Pd3Pt3SiGe2 [Pm]; PBE (remark: doubtful: it includes the strain energy of another functional's geometry); PdPtGe–PdPtSi mixing energy (P1 endmembers as reference) 2.678 meV per atom